First-principles data

When the gas-phase protolysis Ir(OH)2F4 + H2O → Ir(OH)3F3 + HF is calculated with transition-state theory with Eckart tunneling on ωB97M-V//ωB97X-D3(BJ) (remark: this method missed its lab check on rates; strong spin-orbit coupling is left out), the log₁₀ of the second-order rate constant (cm³ molecule⁻¹ s⁻¹) in the infinite-pressure limit at 100 °C is -31.6, the log₁₀ of the second-order rate constant (cm³ molecule⁻¹ s⁻¹) in the infinite-pressure limit at 200 °C is -27.6, the log₁₀ of the second-order rate constant (cm³ molecule⁻¹ s⁻¹) in the infinite-pressure limit at 300 °C is -24.9 and the log₁₀ of the second-order rate constant (cm³ molecule⁻¹ s⁻¹) in the infinite-pressure limit at 400 °C is -23.1.

When cubic BAs (F-43m) (under a constant hydrostatic pressure of 4 GPa, in tension along [111], other stresses relaxed, stress and strain counted from the hydrostatic state) is calculated with DFT-r2SCAN (remark: not checked against measurements), the tensile σ_ideal (first true-stress peak) is 32.7 GPa and the nominal tensile strain at the stress maximum is 15 %.

When N on O's site with added H near the interface of amorphous HfO2 on amorphous In3GaZn2O8 (0.5 Å into the amorphous In3GaZn2O8 from interface 1) is calculated with HISS (remark: one site in one model; a metastable level in HSE06; the passivant doesn't stay bonded at the defect; a nearby site is lower; a lower state of another sort isn't counted; includes a wider rearrangement of the stack; the same calculation in HSE06 missed its lab check), the thermodynamic transition level ε(+5/+4) relative to the valence band maximum of amorphous In3GaZn2O8 is 1.67 eV.

When a bilayer of PtSSe (Se-Pt-S from the bottom) on PtS2 in AbC AcB stacking (sites lettered from the bottom, anions in capitals, strained to a common lattice) is calculated with rev-vdW-DF2 (remark: not checked against measurements), the ΔV (top vacuum − bottom vacuum) is -403.8 mV, the rigid-layer shear mode frequency is 20.7 1/cm and the out-of-plane rigid-layer mode frequency is 29.4 1/cm.

When an ordered monolayer of the phosphonic acid C6H7O3P (R-PO(OH)2 → RPO3H* + ½ H2, R = phenyl) on bare Ir(111) substrate (3.93 molecules per nm², 2 per cell) is calculated with rev-vdW-DF2 (remark: not checked against measurements; a thicker slab probably binds a little more strongly), the grafting energy per molecule from the vapour onto the ungrafted surface (favourable when negative) is -1.67 eV and the energy change per unit area on reaction of the gas with the uncoated surface (negative if energy is released) is -6.5 eV/nm².

We ran DD-r2SCAN + one-dimensional multiphonon theory with HSE06 coupling on substitutional Al on the Ti site in antiferrodistortive SrTiO3 (net spin 2 μB at charge +1 and 1 μB at charge 0) (remark: one charge is never the lowest (negative U); the carrier changes its orbital on the way; depends on the cell's size; may include a distortion of the host itself; from an extrapolated curve; other routes probably dominate; such values missed their lab check badly, and real capture can be far faster) and found that its direct multiphonon-emission cross section for conduction-band electron capture at room temperature, q = +1 is 2.4e-23 cm².

When an O atom (bonded to 2 In and 2 Zn at 2.06 to 2.17 Å) in amorphous multicomponent oxide with In, Ga and Zn cations in a mole ratio of 2:1:3 (defect-free, quenched sample 7) is calculated with HSE06 on r2SCAN geometries (remark: such values missed their lab check; a learned potential made the glass), the ¹⁷O QCC (C_Q) is 3.61 MHz.

When Zn(C2H5)2 adsorbed on Mo(110) already carrying 5.3 Br adatoms per square nanometre (1.12 nm² cell) is calculated with optB88-vdW//rev-vdW-DF2 (remark: the same calculation in rev-vdW-DF2 missed its lab check on clean surfaces; the layer rearranges into a higher form than its reference, and a lower one may exist), the adsorbate binding energy (negative = attractive) is -1.20 eV.

We ran r2SCAN on r2SCAN+rVV10 geometries on an N atom (in C6H18N3Zr; bonded to 2 C and Zr) of the adsorbed product of the step Zr(NMe2)4 → Zr(NMe2)3* + NMe2* on bare, unpassivated (100) TiN (coverage 0.86 per nm²) (remark: the program warned about the relaxation's electronic state; the product may have lower forms) and found that its ground-state Bader charge of N is -1.31 e.

We ran rev-vdW-DF2 on an ordered monolayer of the thiol C18H38S (R-SH → RS* + H*, R = octadecyl, H* on a surface anion) on rutile GeO2, clean (110) surface (3.74 molecules per nm², 2 per cell) (remark: this kind of calculation missed its lab check; sensitive to the slab's thickness) and found that its monolayer thickness (top atom of the uncoated surface to top atom of the molecules, excluding H) is 16.0 Å.

When As-core undissociated 60° dislocation with Zn on the Ga site, in cubic GaAs (F-43m) (Burgers vector 1/2⟨110⟩, line along ⟨110⟩, glide plane (111), core structure: glide set, with a 5/7 ring and a single period, one defect per 16.0 Å of line) is calculated with DFT-r2SCAN, the nearest-neighbor distance of Zn in bulk, q = -1 is 2.43 Å and the Löwdin atomic charge on Zn in the bulk (q = -1) is 1.26 e.

When the aqueous conversion of [ReO3(C2H4O2)(OH)] (distorted trigonal bipyramidal, singlet, ligand bound by 1 carboxyl O, protonated at carboxyl O) to [ReO3(C2H3O2)] (trigonal bipyramidal, singlet, ligand bound by 2 carboxyl O) (balanced by liquid water; ligand, in any protonation state: acetate) is calculated with r2SCAN-D4/SMD//B3LYP-D4 with no outer waters (remark: not checked against measurements), the standard Gibbs free energy change at 25 °C is 11.3 kJ mol⁻¹.

When Co(CH2CHCH2)(CO)3(ads) → Co(CH2CHCH)(CO)3(ads) + H(ads) on CoSi2(111) (Si termination, Si precoverage 16.1 nm⁻²) (1.49 nm² cell) is calculated with RPBE//rev-vdW-DF2 (remark: the barrier may be too low, as DFT didn't follow the whole path; it binds differently on the clean surface), the TS energy shift, covered minus clean surface, gas-referenced is -0.43 eV.

When wurtzite AlN co-doped with Ga (16.7% of cation sites) and Gd (16.7% of cation sites) (stress-free, one quasi-random Al32Ga8Gd8N48 cell, uniform polarization reversal through the layered hexagonal structure) is calculated with DFT (LDA) (remark: the same calculation in r2SCAN+rVV10 missed its lab check; real films switch at far lower fields), the forward intrinsic coercive field (maximum-slope estimate from the switching path) is 30.0 MV/cm and the intrinsic switching field from the maximum slope of the energy path, backward is 30.3 MV/cm.

We ran PBEsol on r2SCAN geometries on W-site In in amorphous W4N (mean over sites) (remark: not checked against measurements; a learned potential made the glass) and found that its formation energy of the substitutional atom, bulk In and W references is 1.30 eV.

When the N-H pair (N_{C}–H_{i}) in 4H-SiC (P63mc) (in its lowest form at each charge) is calculated with DD-r2SCAN (remark: the pair may not be bound; not checked against measurements), the lowest eigenvalue of the elastic dipole tensor in charge state +2, with the Fermi level at the VBM (positive for lattice expansion) is -5.8 eV, the elastic dipole tensor, middle principal component, q = +2, EF at VBM, positive if the defect expands the lattice is -0.7 eV and the largest principal value of the elastic dipole tensor in charge state +2 with the Fermi level at the VBM (positive for lattice expansion) is 5.8 eV.

We ran HSE06 + one-dimensional multiphonon theory on As on C's site next to a vacancy of C in C (Fd-3m) (net spin 2 μB at charge +1 and 1 μB at charge 0) (remark: the carrier changes its orbital on the way; other routes probably dominate; such values missed their lab check badly, and real capture can be far faster) and found that its hole capture cross-section σp at room temperature via direct multiphonon emission, defect charge q = 0 before capture is 6.1e-17 cm², its hole capture cross-section σp at 150 K via direct multiphonon emission, defect charge q = 0 before capture is 8.2e-17 cm², its hole capture cross-section σp at 450 K via direct multiphonon emission, defect charge q = 0 before capture is 5.8e-17 cm², its direct multiphonon rate coefficient for hole capture at room temperature into the defect with initial charge q = 0 is 9.1e-10 cm³/s and its local Arrhenius activation energy of the cross-section for capturing a hole at charge 0, near 300 K is -0.01 eV.

When a C atom (in C2H5Al; bonded to 3 H and C) of the adsorbed product of the step O-H* + O-AlEt2* → (O)2AlEt* + C2H6 (earlier: AlEt3 monomer binds at O-H and loses Et as C2H6) on hydroxylated (0001) surface of hexagonal La2O3 with 10.0 OH groups per nm² (coverage 0.83 per nm²) is calculated with r2SCAN ΔSCF on r2SCAN+rVV10 geometries (remark: not checked against measurements; one of several forms of this termination; the surface is metastable, as it has a lower form; the product may have lower forms), the initial-state term of the C 1s core-level shift versus C with 3 H and C neighbours in AlEt3 vapour is -0.81 eV.

When an F atom (bonded to Ti, and to Hf of the surface) of intact adsorbed TiF4 on amorphous HfO2 with a surface OH density of 6.7 nm⁻² (coverage 0.84 per nm²) is calculated with r2SCAN ΔSCF on r2SCAN+rVV10 geometries (remark: not checked against measurements; one small patch, and a learned potential made the glass; partly dissociated, with a bond stretched by over 18%; a bond of the surface opens), the F 1s core-level shift (CLS) from the line of F bound to Ti in gas-phase TiF4 is -3.04 eV, the F 1s CLS in the initial-state approximation, relative to F bonded to Ti in isolated TiF4 molecules is -1.84 eV and the final-state relaxation contribution to the F 1s chemical shift from fluorine bonded to titanium in the free TiF4 molecule is -1.20 eV.

We ran DFT-r2SCAN on a Zn atom (bonded to 4 O; 3.50 Å from the defect) (the higher in coupling of 2 such) at an O vacancy with one H 3.8 Å away (charge -1; as H on metal; the missing O was bonded to 3 Ga; the metals nearest to the vacant site are Ga at 1.4 Å, In at 2.1 Å, Zn at 2.4 Å, Ga at 3.3 Å and Ga at 3.4 Å) in amorphous multicomponent oxide with In, Ga and Zn cations in a mole ratio of 1:3:2 (remark: such values missed their lab check; a learned potential made the glass; metals trap two of the electrons, and in HSE06 such forms are almost never as stable as charge +1; the sign means little, as η is near 1) and found that its electric quadrupole interaction constant C_Q(⁶⁷Zn) is 29.8 MHz and its η (EFG) is 0.91.

When the aqueous Sn(OH)F2-OSn(OH)3 + HF reaction (Sn–O cleavage, SnO2 cluster model) (3 further explicit waters, etchant at 1 mol/L, a path on which the metal first binds the new group) is calculated with B3LYP-D4/C-PCM (remark: this method missed its lab check; the metal has fewer neighbors than in many solids, so may react far more easily than its film; the metal may hold too few waters; ωB97M-V's barriers on metals are below measured ones; forms with a further bridge, which can be much lower, were left out), the ΔG(lower → upper point) at T = 25 °C using the barrier-determining pair from ωB97M-V is 64.6 kJ mol⁻¹.

When the gas-phase ligand exchange Cu(dmap)2 + Al(CH3)2Cl → Cu(dmap)Cl + Al(dmap)(CH3)2 (dmap: 1-dimethylamino-2-propoxide) is calculated with ωB97X-D3(BJ), the entropy of reaction at 298 K and 1 bar is 6.8 J/(mol K) and the zero-point energy correction to the reaction enthalpy is 4.1 kJ mol⁻¹.

When an O vacancy with added F near the Al2O3/Ge(001) interface (0.4 Å into the amorphous Al2O3 from interface 1, the upper (001) face of Ge against Al2O3) is calculated with TASK (remark: one site in one model; shallow levels aren't counted; includes a wider rearrangement of the stack; its depth differs with its charge), the energetically favored charge state with EF at the VBM of germanium is 1 e and the thermodynamically stable charge state for EF at the Ge CBM is -1 e.

When the reaction OH* + AcOH → OAc* + H2O (surface group's replacement) on hydroxylated cubic bixbyite In2O3(111) with 3.4 bridging OH groups per nm² (1.78 nm² cell) is calculated with RPBE//r2SCAN+rVV10 (remark: not checked against measurements; the product isn't quite the equation's), the E_rxn (separated products vs. separated reactants) is -0.36 eV, the reaction energy to the adsorbed product state, referenced to the separated reactants, before desorption is -0.35 eV and the desorption energy of the volatile product is 0.00 eV.

When gaseous SiClBr (name: bromochlorosilylene) is calculated with binary-encounter-Bethe (BEB) theory on Hartree-Fock orbitals with an ωB97M-V threshold (remark: this method missed its lab check), the peak total electron-impact ionisation cross-section is 10.3 Å².

We ran rev-vdW-DF2 on the reaction Si2H6* + F* → SiH3SiH2* + HF* on Si-terminated MnP-type RhSi(011) (axes b < a < c) precovered with 10.1 F per nm² (1.58 nm² cell) (remark: the layer has a lower arrangement that the search missed; the barrier may be too high, as the path starts above the reactants' lowest state; the surface itself rearranges; the layer rearranges into a lower form than its reference; may include a further rebuilding of the surface; a lower path, on which other bonds change too, may exist) and found that its length of the breaking Si-H bond in the transition state is 2.20 Å, its H-F separation at the saddle point for the nascent bond is 1.14 Å, its magnitude of the TS imaginary frequency with the slab atoms held fixed is 512 1/cm, its q_ads(TS), net Bader charge is 0.01 e and its ZPE correction to Ea,fwd is -0.09 eV.

We ran LAK on r2SCAN geometries on BAs (F-43m) with C on 3.12% of the As sites (1.1×10²¹ cm⁻³) (periodic array of neutral dopants, at the undoped r2SCAN lattice, no spin-orbit coupling) (remark: not checked against measurements) and found that its valence-band shift ΔEv relative to the undoped crystal, aligned at the host cores is 0.084 eV, its VBM spectral weight is 98 %, its proportion of the VBM wavefunction residing on C is 1.9 %, its energy shift of the bottom of the conduction band on doping, with the cores of the host atoms lined up is 0.074 eV, its spectral weight retained by the conduction band edge is 99 % and its C character at the bottom of the conduction band is 0.2 %.

We ran HSE06 on r2SCAN geometries on an O atom (bonded to 1 Ga and 2 Zn; to 1 In, 1 Ga and 1 Zn without the defect; 3.05 Å from the defect) at an O vacancy (charge +2; the missing O was bonded to 1 In, 1 Ga and 1 Zn; nearest metals Ga at 1.9 Å, Zn at 2.1 Å, In at 3.0 Å, In at 3.1 Å and In at 3.4 Å) in amorphous multicomponent oxide with In, Ga and Zn cations in a mole ratio of 1:2:1 (remark: such values missed their lab check; a learned potential made the glass; the structure isn't a minimum in HSE06; includes a lasting rearrangement of the glass) and found that its ¹⁷O QCC (C_Q) is 4.39 MHz.

When Ti_6 supported on bare W2N(001) with the tetragonal β-Mo2N structure (lowest form found, unreacted with the surface) is calculated with RPBE (remark: the same calculation in r2SCAN+rVV10 missed its lab check; the intact adatom is only metastable; a larger cell may hold a lower, longer shape; rests on an intact structure that is metastable against reacting with the surface; the surface is metastable, as it has a lower form), the binding energy per atom relative to isolated adatoms (positive = bound) is 0.48 eV and the single-atom removal energy, referenced to an isolated adatom on the surface is 0.69 eV.

We ran r2SCAN+rVV10 on a metal-ferroelectric-metal stack of (001)-oriented P4mm PbZr0.5Ti0.5O3 and Ni(001) electrodes at zero bias (17 cation planes thick, ending in PbO, ordered alloy, fcc Ni strained to fit the film, single domain) (remark: the same calculation in HSE06 missed its lab check; an interface reacted) and found that its electron injection barrier at the electrode from which the polarization points away is 1.16 eV, its electron barrier height for polarization directed toward the interface is 1.09 eV, its EF − EV at the interface that the polarisation points away from is 1.64 eV and its p-type SBH (polarization into the interface) is 1.71 eV.

We ran DFT-PBEsol on a single Cl adatom on Au(111) (remark: the same calculation in r2SCAN+rVV10 missed its lab check on barriers) and found that its adatom migration barrier for hopping in the most favorable direction is 0.056 eV.

When the P-vacancy pair (P_{Si}–V_{N}) in beta-Si3N4 (P63/m) (on the N site with 3 Si neighbours at a mean 1.74 Å, net spin 0 μB at charge +2 and 1 μB at charge +1) is calculated with HISS (remark: one charge is never the lowest (negative U); such values missed their lab check), the photon energy of vertical emission on electron capture at charge +2, if radiative is 3.07 eV, the vertical optical transition energy for electron ionization at q = +1 is 6.16 eV, the Eem^vert (h⁺ capture, initial q = +1) is 0.46 eV and the vertical photoionisation energy for hole release from charge state +2 is 3.56 eV.